First-principles data

Task: estimate the PET-MAD-S 1.6 (machine-learned potential) result for ordered Sn$_{0.25}$Si$_{0.25}$Ge$_{0.5}$ (#160) (+1.2% uniaxial strain along [0001]).
Answer: strain-induced change in total energy 1.296 meV/atom and longitudinal stress in uniaxial tension (+) or compression (−) 1.347 GPa

Q: What does PET-OMat-S (machine-learned potential) give for Mg$_{3}$FeB$_{8}$ (#65) (+0.5% biaxial strain in the (001) plane)?
A: The strain-induced change in total energy is 0.557 meV/atom and the mean in-plane normal stress in the tension-positive convention is 1.937 GPa.

Q: What does PET-MAD-S 1.6 (machine-learned potential) give for In3AlAs4 (R3m) (-0.8% biaxial strain in the (0001) plane)?
A: The strain-induced change in total energy is 1.259 meV/atom and the mean in-plane normal stress in the tension-positive convention is -0.975 GPa.

Q: What does PBEsol give for La$_{2}$NiZnO$_{6}$ (#148) (+3% uniaxial strain along [0001])?
A: The strain-induced change in total energy is 6.047 meV/atom and the longitudinal stress in uniaxial tension (+) or compression (−) is 5.751 GPa.

Task: estimate the MACE-MPA-0 (machine-learned potential) result for Pb5Se2Te3 (C2/m) (+1% biaxial strain in the (001) plane, other dimensions held).
Answer: strain-induced change in total energy 1.978 meV/atom and mean in-plane normal stress in the tension-positive convention 0.927 GPa

Q: What does PET-OMat-S (machine-learned potential) give for ordered Ge$_{0.25}$Si$_{0.75}$O$_{2}$ (#143) (+2% biaxial strain in the (10-10) plane)?
A: The strain-induced change in total energy is 6.754 meV/atom and the mean in-plane normal stress in the tension-positive convention is 3.250 GPa.

Q: What does PBE give for HfZrSe4 (Pc) (+1% biaxial strain in the (010) plane)?
A: The strain-induced change in total energy is 1.744 meV/atom and the mean in-plane normal stress in the tension-positive convention is 1.287 GPa.

Q: What does SevenNet-0 (machine-learned potential) give for epsilon-iron monosilicide (-4.5% uniaxial strain along [111])?
A: The strain-induced change in total energy is 13.38 meV/atom and the longitudinal stress in uniaxial tension (+) or compression (−) is -8.659 GPa.

Task: estimate the PET-OMat-S (machine-learned potential) result for K2MoCl6 (Fm-3m) (+0.75% biaxial strain in the (111) plane).
Answer: strain-induced change in total energy 0.204 meV/atom and mean in-plane normal stress in the tension-positive convention 0.157 GPa

Q: What does PET-OMat-S+D3(BJ) (machine-learned potential) give for 2H-ScCuO$_{2}$ (-1.2% biaxial strain in the (10-10) plane)?
A: The strain-induced change in total energy is 3.764 meV/atom and the mean in-plane normal stress in the tension-positive convention is -4.038 GPa.

Task: estimate the SevenNet-0 (machine-learned potential) result for Hf$_{2}$CoNi$_{3}$Si$_{4}$ (#21) (+0.75% biaxial strain in the (001) plane).
Answer: strain-induced change in total energy 1.125 meV/atom and mean in-plane normal stress in the tension-positive convention 1.780 GPa

Q: What does PET-MAD-S 1.6 (machine-learned potential) give for WTi$_{3}$Si$_{4}$ (#25) (-3% uniaxial strain along [001])?
A: The strain-induced change in total energy is 3.737 meV/atom and the longitudinal stress in uniaxial tension (+) or compression (−) is -2.418 GPa.

Q: What does WC give for Hg$_{3}$Zn$_{3}$S$_{5}$Se (#156) (+2% biaxial strain in the (0001) plane)?
A: The strain-induced change in total energy is 5.391 meV/atom and the mean in-plane normal stress in the tension-positive convention is 1.824 GPa.

Task: estimate the PBE result for 18R-zinc sulfide (#160) (+1.5% biaxial strain in the (0001) plane, other dimensions held).
Answer: strain-induced change in total energy 4.192 meV/atom and mean in-plane normal stress in the tension-positive convention 2.374 GPa

Q: What does GFN1-xTB (tight binding) give for CoNi$_{3}$Si$_{8}$ (#47) (+2.25% shear strain between [001] and [100])?
A: The strain-induced change in total energy is -0.034 meV/atom and the τ is 0.024 GPa.

Task: estimate the r2SCAN result for ordered Ca$_{0.5}$Sr$_{0.5}$TiO$_{3}$ (#25) (-1.5% biaxial strain in the (001) plane, other dimensions held).
Answer: strain-induced change in total energy 7.583 meV/atom and mean in-plane normal stress in the tension-positive convention -7.136 GPa